G0W0 from r²SCAN + r²SCAN relaxation energies gives a phosphorus interstitial (P_i) in orthorhombic yttrium fluoride (remark: a lower state may be missing; the host's gap may be too narrow; not converged with the cell's size; not checked against measurements) a (0/1+) defect level above the top of the valence band of 6.62 eV, a (1−/0) defect level above the top of the valence band of 7.31 eV and a (3−/1−) defect level above the top of the valence band of 8.70 eV. ωB97X-D3(BJ) gives gaseous In(NH2)3 a permanent dipole moment of 2.59 D.